Calculated properties

| Compound | Symmetry | Functional | Remark | Mixing energy relative to AgIn₂Sn₂ and CuIn₂Sn₂ in the Fmm2 structure [meV atom⁻¹] |
|---|---|---|---|---|
| CuAgIn4Sn4 | Amm2 | PBEsol | doubtful: the cell and its end members may not have kept one structure | 11.16 |